RPBE//r²SCAN+rVV10 gives the etch reaction AlF3(s) + 2 NH3(g) → AlF3(NH3)2(g) of AlF3 bulk phase (R-3c) (remark: only r2SCAN+rVV10 has a lab check's verdict) an overall reaction energy per atom removed of -0.30 eV.
DFT (r2SCAN) gives an O atom (bonded to 1 In, 2 Ga and 1 Zn; 3.40 Å from the defect) at interstitial H (charge -1; as a hydroxyl; nearest metals Ga at 2.4 Å, Zn at 2.4 Å, Ga at 2.6 Å, In at 2.8 Å and Zn at 2.9 Å) in amorphous multicomponent oxide with In, Ga and Zn cations in a mole ratio of 2:2:1 (remark: not checked against measurements; a learned potential made the glass; it may ionize in a larger cell; metals trap two of the electrons, and in HSE06 such forms are almost never as stable as charge +1; without the cell's charged background, about 0.2 eV higher per unit of positive charge; with the core hole its sign may differ) an initial-state O 1s core-level shift (CLS) from the mean O binding energy in the defect-free film of 0.79 eV and an O 1s binding energy shift in the initial-state approximation, relative to the same atom without the defect of 0.17 eV.